Simulation summary

diamond cubic Si (space group Fd-3m), interstitial Tc, charge 0, spin 1/2, about D2d symmetry, nucleus: Tc with 10 Si at 2.43 to 2.74 Å, part of the defect and with the most spin
functional: PBEsol on HSE06 geometries
remark: not checked against measurements; not a gapped ground state in this method; sensitive to the k-mesh; rough, as it's sensitive to the k-mesh
quadrupole coupling eQVzz/h of ⁹⁹Tc: -4.41 MHz